Compound & Symmetry & System & Functional & Result \\
\hline
MoBeO$_4$ & I$\bar{4}$, No. 82 & - & r2SCAN & electronic part of the relative permittivity at the r²SCAN level 2.52 \\
Mg4CdO5 & C2/m & - & r2SCAN & hydrogenic donor ionization energy E$_D$ 38.62 meV; orbit radius of a donor electron in the hydrogenic model 14.4 Å; static dielectric constant for point-charge screening 12.8 \\
Ce2BiN2 & I4/mmm & (101) surface & r2SCAN & WF 3.92 eV \\
YTl$_2$NaCl$_6$ & I4/m, No. 87 & - & r²SCAN+rVV10 & E$_{form}$ -2.02 eV/atom \\
LuCuGa3 & I4mm & - & r2SCAN & magnetic moment 0.00 μB/atom \\
Mo$_2$ScRbO$_8$ & P$\bar{3}$m1, No. 164 & - & r2SCAN & E$_{form}$ -2.58 eV/atom \\
CuSrSb & P6$_3$/mmc, No. 194 & - & r2SCAN & volume 26.1 Å3/atom \\
PtNa$_2$O$_2$(011) slab & Immm, No. 71 & - & r2SCAN & IP 2.23 eV \\